Task: estimate the PBE result for YGa5N6 in C2/m.
Answer: cell volume per atom 11 Å3/atom

Task: estimate the PBEsol result for Ba₃ZrTi₂O₉ in No. 123 (biaxially strained by +1% in the (001) plane).
Answer: cell volume per atom 14 Å3/atom